When MgLaCo2Sb2 (P-3m1) is calculated with PBEsol, the atomic volume is 19 Å³/atom.
We ran PBEsol on GaNiPdMn (I-4m2, tetragonal) (+1% equibiaxial strain in (001)) and found that its magnetic moment is 1.0 μB/atom.
When PtFe$_3$ (P4/mmm, tetragonal) is calculated with HSE06 (remark: doubtful: it includes the strain energy of another functional's geometry), the enthalpy of formation is -0.3 eV/atom.
When In$_2$B$_2$Al$_3$As$_7$ (R3m, rhombohedral) is calculated with r²SCAN, the theoretical density is 4.649 g/cm3, the mean nearest-neighbor separation is 2.330 Å, the a-axis length is 3.935 Å, the cell parameter along the c axis is 68.45 Å and the mean bond length between the B site and its 4 nearest neighbours is 2.287 Å.
When MgAg5Al4 (P4/mmm) (on the lattice of MgPd5Al4) is calculated with SevenNet-0 (machine-learned potential), the elastic stiffness coefficient c$_{11}$ is 152.3 GPa, the elastic stiffness coefficient c$_{12}$ is 149.4 GPa, the elastic stiffness coefficient c$_{13}$ is 155.1 GPa, the elastic stiffness coefficient c$_{33}$ is 144.3 GPa and the elastic stiffness coefficient c$_{44}$ is 33.61 GPa.
When NiFeCu$_2$Zr$_8$ (P422, tetragonal) (sheared by +5.4% between the [001] and [110] axes) is calculated with LDA, the DOS near E$_F$ (about ±0.4 eV) is 1.263 states/eV per atom.
We ran PBEsol on IrCr$_3$N (Pm-3m, cubic) and found that its magnetic moment is 0.0 μB/atom.
We ran LDA on AgSrAs (P-6m2, hexagonal) and found that its enthalpy of formation is -0.8 eV/atom.
When Pd$_6$PTe$_2$ (I4mm, tetragonal) is calculated with HSE12, the DOS near E$_F$ (about ±0.2 eV) is 0.316 states/eV per atom.
We ran PBEsol on Hg$_3$Cd$_5$Se$_6$Te$_2$ (R3m, rhombohedral) and found that its enthalpy of formation is -0.4 eV/atom.
When C$_8$O$_4$Se$_2$ (Pca2$_1$, orthorhombic) is calculated with mBJ, the electron effective mass is 3.61 m_0.
We ran HSE06 on wurtzite-stannite SnHgAg$_2$Se$_4$ (+2% uniaxial deformation along [010]) and found that its theoretical minimum vertical band gap is 0.458 eV.
We ran HSE06+D3(BJ) on AlTeF (P-1, triclinic) and found that its theoretical minimum vertical band gap is 2.988 eV.
We ran PET-OMat-S (machine-learned potential) on RhRuTi$_4$ (P4/mmm, tetragonal) and found that its bulk modulus B$_0$ is 157 GPa.
When CdBaSeTe (R3m, rhombohedral) is calculated with PET-MAD-S 1.6 (machine-learned potential), the enthalpy of formation is -1.3 eV/atom.
When RhZnF$_6$ (R-3, rhombohedral) is calculated with r²SCAN, the maximum local spin moment is 0.741 Bohr magnetons.